Computed values

Calculations on TiIrSi (Pnma) with r2SCAN+rVV10 yield a DOS near EF (about ±0.4 eV) of 0.610 states/eV per atom.

Calculations on rhombohedral ordered Ta0.6Nb0.4 (R-3m) (same cell size and shape as Ta3Mo2) with r2SCAN meta-GGA yield an average nearest-neighbor distance ⟨dNN⟩ of 2.763 Å and a ⟨dNN⟩ (Nb site, 8-fold coordination) of 2.787 Å.

Calculations on tetragonal V4GaSn (P4/mmm) (same cell size and shape as V4GaGe) with r2SCAN meta-GGA yield a lowest Γ-point phonon frequency excluding acoustic modes (imaginary reported as negative) of 129.3 cm-1.

With r2SCAN meta-GGA, we obtain for tetragonal Al2Se5 (I4/m) a bulk modulus B of 24 GPa.